{"formula": "C2NZr8", "sg": "No. 12", "xc": "r²SCAN", "4d-projected electron count per Zr site in the occupied bands": 2.9, "occupied Zr 4d band center relative to the Fermi level [eV]": -1.55, "2p-projected electron count per C site in the occupied bands": 3.3, "occupied C 2p band center relative to the Fermi level [eV]": -2.72, "2p-projected electron count per N site in the occupied bands": 4.1, "occupied N 2p band center relative to the Fermi level [eV]": -4.50}
{"formula": "YScPt2", "sg": "P4/mmm", "xc": "r²SCAN", "N(E_F) [per eV per atom]": 0.52}
{"formula": "Na2CaNpTe4", "sg": "P2/m", "xc": "r2SCAN+rVV10", "cell volume per atom [Å3/atom]": 31.8}
{"formula": "C3Hf2P3Ti4", "sg": "No. 15", "xc": "r²SCAN", "d_NN(Ti–C) [Å]": 2.19, "d_NN(Hf–C) [Å]": 2.26, "d_NN(Ti–P) [Å]": 2.52}